Crystal; Case; Theory; Remark; Result
Si₀.₅Ge₀.₅(100)-(2×1):Cl surface with one Cl bonded to each dimer atom; one impact of a neutral 50 eV Ar atom, polar angle 75° from the surface normal, flight line 1.96 Å from Cl 2.0 Å over the top and 1.78 Å from Cl 1.9 Å over the top, slab temperature 0 K, depth = distance below the highest host atom, negative if above; r²SCAN molecular dynamics; one trajectory, not a mean; "distance between the projectile and the closest atom at time 25.9 fs 3.06 Å; distance between the projectile and the closest atom at time 30.1 fs 2.59 Å; distance between the projectile and the closest atom at time 39.4 fs 2.08 Å; distance between the projectile and the closest atom at time 51.4 fs 2.72 Å; distance between the projectile and the closest atom at time 81.6 fs 2.91 Å; distance between the projectile and the closest atom at time 112 fs 2.96 Å"
bare a-InGaZnO₄; one impact of a neutral 25 eV H atom, θi = 0°, aimed at a spot 0.1 Å from the highest-lying In atom, trajectory line 1.69 Å from O lying at the top and 0.10 Å from In lying 1.2 Å below the top, T = 0 K, depth counted down from the host's highest atom, negative above it; r²SCAN molecular dynamics; "the pseudopotentials make the closest collision's repulsion too high; one trajectory, not a mean; a learned potential made the glass"; "distance between the projectile and the closest atom at time 5.4 fs 1.25 Å; distance between the projectile and the closest atom at time 6.4 fs 1.89 Å; distance between the projectile and the closest atom at time 7.3 fs 2.48 Å; distance between the projectile and the closest atom at time 8.2 fs 2.95 Å"
β-Si₃N₄(0001) with 6.0 NH₂ and 6.0 NH per nm², after adding 5.3 HCl per nm²; one impact of a neutral 25 eV Ar atom, along the surface normal, aiming point 0.1 Å from the uppermost Si atom, trajectory missing H 4.1 Å above the top by 1.22 Å and H 3.1 Å above the top by 0.33 Å, 0 K slab, depth d > 0 below the host's highest atom, d < 0 above it; r²SCAN molecular dynamics; one trajectory, not a mean; "distance between the projectile and the closest atom at time 35.6 fs 2.10 Å; distance between the projectile and the closest atom at time 45.7 fs 2.16 Å; distance between the projectile and the closest atom at time 82.1 fs 2.04 Å; distance between the projectile and the closest atom at time 158.3 fs 2.14 Å; distance between the projectile and the closest atom at time 228.5 fs 1.76 Å; distance between the projectile and the closest atom at time 271.9 fs 3.11 Å"
Si(100)-(2×1), with one Cl on each dimer atom; one impact of a neutral 5 eV Cl atom, incident along the normal, on a line that passes 1.91 Å from Si 1.2 Å below the top and 0.14 Å from Si 2.5 Å below the top, slab at 0 K, depths below the host's highest atom, negative above it; r²SCAN molecular dynamics; one trajectory, not a mean; distance between the projectile and the closest atom at time 299.7 fs 2.15 Å
clean (100) surface of copper; one impact of a neutral 25 eV Ar atom, arriving at 90° to the surface plane, directed at a point 0.1 Å from the highest copper atom, line of approach 0.10 Å from top Cu and 1.69 Å from Cu 1.8 Å down from the top, target at 0 K, depths beneath the host's outermost atom, negative toward the vacuum; r²SCAN molecular dynamics; one trajectory, not a mean; "distance between the projectile and the closest atom at time 1.2 fs 3.97 Å; distance between the projectile and the closest atom at time 7.1 fs 3.32 Å; distance between the projectile and the closest atom at time 13 fs 2.67 Å; distance between the projectile and the closest atom at time 19 fs 2.03 Å; distance between the projectile and the closest atom at time 25.5 fs 1.44 Å; distance between the projectile and the closest atom at time 27 fs 1.38 Å"
adsorbate-free monoclinic HfO₂(1̄11); one impact of a neutral 25 eV Ar atom, incidence at 75° to the normal, projectile path 1.67 Å from Hf 0.9 Å under the surface top and 1.94 Å from O 0.4 Å under the surface top, 0 K slab, depths from the highest atom of the host, negative above it; r²SCAN molecular dynamics; one trajectory, not a mean; "distance between the projectile and the closest atom at time 1.2 fs 3.78 Å; distance between the projectile and the closest atom at time 7.1 fs 3.71 Å; distance between the projectile and the closest atom at time 13 fs 3.43 Å; distance between the projectile and the closest atom at time 18.9 fs 3.10 Å; distance between the projectile and the closest atom at time 24.8 fs 2.89 Å; distance between the projectile and the closest atom at time 30.7 fs 2.82 Å"
CH₃-functionalized amorphous SiO₂ (4.1 Si-CH₃ per nm²); one impact of a neutral 5 eV H atom, θi = 0°, aimed at a spot 0.1 Å from the highest-lying Si atom, trajectory line 1.28 Å from H lying 1.7 Å above the top and 1.40 Å from C lying 0.8 Å above the top, T = 0 K, depth counted down from the host's highest atom, negative above it; r²SCAN molecular dynamics; "one trajectory, not a mean; a learned potential made the glass"; "distance between the projectile and the closest atom at time 13.6 fs 1.17 Å; distance between the projectile and the closest atom at time 14.1 fs 1.20 Å; distance between the projectile and the closest atom at time 16.9 fs 1.68 Å; distance between the projectile and the closest atom at time 19.2 fs 2.12 Å; distance between the projectile and the closest atom at time 21.4 fs 2.65 Å"
pristine (100) facet of TiN; one impact of a neutral 5 eV F atom, normally incident, impact parameters 1.08 Å (N, at the top) and 1.12 Å (Ti, 0.2 Å below the top), 0 K, depth zero at the highest host atom, positive inward, negative outward; r²SCAN molecular dynamics; one trajectory, not a mean; "distance between the projectile and the closest atom at time 50.8 fs 1.96 Å; distance between the projectile and the closest atom at time 62 fs 2.01 Å; distance between the projectile and the closest atom at time 86.3 fs 2.20 Å; distance between the projectile and the closest atom at time 122.5 fs 2.09 Å; distance between the projectile and the closest atom at time 228.9 fs 1.74 Å; distance between the projectile and the closest atom at time 304.7 fs 1.77 Å"